Calculations on a (010)-oriented BaCu(PO4)F surface (No. 19) (terminated by a half-occupied layer of O over a half-occupied layer of O, Cu, O, P, F, BaO, BaO, F, P, O, Cu, 2 O, 2 O and Cu, from the bulk band edges) with hybrid DFT (HSE06) yield an ionisation energy of 7.99 eV.

Calculations on a (100)-oriented rock-salt rubidium fluoride surface (terminated by RbF over RbF, from the bulk band edges) with DFT (r2SCAN) yield an ionisation energy of 6.17 eV.

With DFT (r2SCAN), we obtain for a (010)-oriented Pr(SO4)Cl surface (No. 14) (terminated by Pr over O, from the bulk band edges) (remark: 4f levels left out) an ionisation energy of 6.71 eV.

With hybrid DFT (HSE06), we obtain for a (100)-oriented bismuth platinate pyrochlore surface (terminated by a half-occupied layer of Bi2Pt2 over O, from the bulk band edges) an ionisation energy of 5.12 eV.

With DFT (r2SCAN), we obtain for a (110)-oriented Ba2Sb2O7 surface (No. 74) (terminated by a half-occupied layer of O over O and 2 O, from the bulk band edges) an ionisation energy of 6.07 eV.

Calculations on a (001)-oriented Ti3SnO8 surface (No. 3) (terminated by O over O and 2 Ti, from the bulk band edges) with DFT (r2SCAN) yield an ionisation energy of 7.36 eV.

Calculations on the (110) face of Bi2O2(SO4) (No. 15) (terminated by O (out of 5 O) over O (out of OS), S (out of OS), 4 O (out of 5 O) and Bi, from the bulk band edges) with hybrid DFT (HSE06) yield an ionisation energy of 8.29 eV.

With hybrid DFT (HSE06), we obtain for a (01-12)-oriented V2Fe3Ge2 surface (No. 160) (terminated by a half-occupied layer of Fe over 2 Ge, from the bulk band edges) an ionisation energy of 5.19 eV.

With hybrid DFT (HSE06), we obtain for the (100) surface of MgNb2O6 (Pbcn) (ending in half a plane of Mg over O, from the bulk band edges) an ionisation energy of 6.29 eV.

With hybrid DFT (HSE06), we obtain for a (110)-oriented MnSe2O5 surface (No. 15) (terminated by Se over O, from the bulk band edges) an ionisation energy of 5.85 eV.

Calculations on the (11-1) surface of Sr2InTaO6 (C2/m) (ending in O over InTaO2, from the bulk band edges) with DFT (r2SCAN) yield an ionisation energy of 6.21 eV.

With hybrid DFT (HSE06), we obtain for a (010)-oriented monoclinic indium vanadate surface (No. 12) (terminated by 2 O (out of 6 O) over In, a half-occupied layer of V, 4 O (out of 6 O) and In2V2O4, from the bulk band edges) an ionisation energy of 8.01 eV.